Computed values

r²SCAN+D4 predicts that Te3Zr in P21/m, #11 has a magnetic moment of 0.0 μB per atom.